Computed values

Sr<sub>2</sub>NiCu<sub>3</sub>Si<sub>2</sub> (strontium nickel copper silicide) (space group P3m1), (11-20) facet, 8.1 Å film; DFT-r2SCAN; average DOS within approximately ±0.2 eV of the Fermi level: 0.442 states/eV per atom
TiAuZn2 (space group Fm-3m); DFT-r2SCAN; average DOS within approximately ±0.2 eV of the Fermi level: 0.719 states/eV per atom; ⟨v<sub>F</sub>⟩: 2.880 10⁵ m/s
Ba2Pt2In (space group C2/c), (010) surface, 12.4 Å film; DFT-PBEsol; average DOS within approximately ±0.2 eV of the Fermi level: 0.533 states/eV per atom
CrIr2 (space group Cmcm), (001) surface, 6.4 Å film; DFT-PBEsol; average DOS within approximately ±0.2 eV of the Fermi level: 0.941 states/eV per atom
intermetallic AuAg<sub>8</sub>, (110)-oriented slab, about 12 Å thick ({100} on the underlying cubic axes); DFT-PBEsol; average DOS within approximately ±0.2 eV of the Fermi level: 0.309 states/eV per atom
CrIr3 (space group Pm-3m); r2SCAN+SOC; average DOS within approximately ±0.2 eV of the Fermi level: 0.660 states/eV per atom; largest on-site spin moment: 2.388 μB; maximum magnitude of the site-projected orbital moment: 0.082 μB
intermetallic Ba<sub>2</sub>Ca<sub>3</sub>Ag<sub>2</sub>(001) (space group C2/m), 8.8 Å film; mBEEF; average DOS within approximately ±0.2 eV of the Fermi level: 0.839 states/eV per atom
intermetallic AgZn<sub>4</sub>(001) (space group C2/m), 16.5 Å film; r2SCAN+SOC (remark: doubtful); average DOS within approximately ±0.2 eV of the Fermi level: 0.251 states/eV per atom
intermetallic Mn<sub>2</sub>Fe(001) (space group C2/c), 3.9 Å film; vdW-DF-cx; average DOS within approximately ±0.2 eV of the Fermi level: 1.132 states/eV per atom
Ti<sub>4</sub>SbN<sub>2</sub>S(11-20) (space group P-6m2), 6.4 Å film; DFT-HSE06; average DOS within approximately ±0.2 eV of the Fermi level: 0.376 states/eV per atom
LaNiCuSi<sub>2</sub> (lanthanum nickel copper silicide) (space group P4/nmm); optPBE-vdW; average DOS within approximately ±0.2 eV of the Fermi level: 0.400 states/eV per atom
intermetallic Pd<sub>5</sub>Ni(101) (space group P4/mmm), 5.3 Å film; PBEsol+SOC; average DOS within approximately ±0.2 eV of the Fermi level: 1.953 states/eV per atom; largest on-site spin moment: 0.954 μB; maximum magnitude of the site-projected orbital moment: 0.093 μB
VMoRu (space group P4/nmm), (100) surface, 7.5 Å film; rev-vdW-DF2; average DOS within approximately ±0.2 eV of the Fermi level: 0.996 states/eV per atom
intermetallic Sc<sub>3</sub>Cu(010) (space group Immm), 9.5 Å film; r2SCAN+D3(BJ); average DOS within approximately ±0.2 eV of the Fermi level: 1.580 states/eV per atom
Ru2PtNi (space group R3m), (11-20) surface, 5.3 Å film; SOGGA; average DOS within approximately ±0.2 eV of the Fermi level: 1.498 states/eV per atom
Ag2Cu7 (space group R-3), (11-20) surface, 4.6 Å film; DFT-PBEsol (remark: doubtful); average DOS within approximately ±0.2 eV of the Fermi level: 0.314 states/eV per atom
intermetallic W<sub>4</sub>Ir<sub>5</sub>Zn(101) (space group P4/mmm), 11.0 Å film; DFT-PBEsol; average DOS within approximately ±0.2 eV of the Fermi level: 0.738 states/eV per atom
Ru2AlP (space group Cmcm), (100) surface, 4.6 Å film; DFT-PBEsol; average DOS within approximately ±0.2 eV of the Fermi level: 0.894 states/eV per atom
Au<sub>4</sub>Si (gold silicide) (space group I-42m), (110) facet, 8.0 Å film; DFT-r2SCAN; average DOS within approximately ±0.2 eV of the Fermi level: 0.163 states/eV per atom
intermetallic Y<sub>3</sub>Co<sub>2</sub>Sn<sub>3</sub> (space group C2/m); DFT-r2SCAN; average DOS within approximately ±0.2 eV of the Fermi level: 0.594 states/eV per atom
intermetallic WIrRh(010) (space group P2<sub>1</sub>/m), 6.5 Å film; HISS; average DOS within approximately ±0.2 eV of the Fermi level: 0.635 states/eV per atom
intermetallic MoFe<sub>4</sub>(110) (space group I4/m), 4.5 Å film; PBEsol+SOC (remark: doubtful); average DOS within approximately ±0.2 eV of the Fermi level: 1.180 states/eV per atom; largest on-site spin moment: 2.532 μB; maximum magnitude of the site-projected orbital moment: 0.081 μB
ScPd<sub>4</sub>As<sub>2</sub> (scandium palladium arsenide) (space group P4<sub>2</sub>/mnm), (001) facet, 8.0 Å film; DFT-r2SCAN; average DOS within approximately ±0.2 eV of the Fermi level: 0.695 states/eV per atom
intermetallic Mg<sub>2</sub>PtPd<sub>3</sub>(100) (space group Cmmm), 8.0 Å film; r2SCAN+SOC; average DOS within approximately ±0.2 eV of the Fermi level: 0.582 states/eV per atom
intermetallic CoPdNi<sub>3</sub>(11-20) (space group R3m), 3.8 Å film; DFT-r2SCAN; average DOS within approximately ±0.2 eV of the Fermi level: 0.866 states/eV per atom; largest on-site spin moment: 2.164 μB
intermetallic Cu<sub>4</sub>Al<sub>3</sub> (space group R3m); HISS; average DOS within approximately ±0.2 eV of the Fermi level: 0.187 states/eV per atom
Pt<sub>3</sub>B<sub>2</sub> (platinum boride) (space group R-3c); MGGAC; average DOS within approximately ±0.2 eV of the Fermi level: 0.123 states/eV per atom
intermetallic Ti<sub>5</sub>AuIn<sub>4</sub> (space group P4/mmm); OFR2; average DOS within approximately ±0.2 eV of the Fermi level: 0.839 states/eV per atom
intermetallic NbRh<sub>8</sub> (space group I4/mmm); HISS; average DOS within approximately ±0.2 eV of the Fermi level: 0.604 states/eV per atom
La3Rh2In3 (space group C2/m), (010) surface, 9.6 Å film; DFT-r2SCAN; average DOS within approximately ±0.2 eV of the Fermi level: 0.761 states/eV per atom
intermetallic CrPd<sub>2</sub>Au<sub>6</sub>(010) (space group C2/m), 7.9 Å film; TASK (remark: not the ground state); average DOS within approximately ±0.2 eV of the Fermi level: 0.315 states/eV per atom; spin polarisation of the electronic states near the Fermi level: 29.75 %; largest on-site spin moment: 4.251 μB
Mo<sub>3</sub>Ge<sub>2</sub>Si<sub>4</sub>(001) (space group I4/mmm), 11.9 Å film; DFT-PBEsol; average DOS within approximately ±0.2 eV of the Fermi level: 0.521 states/eV per atom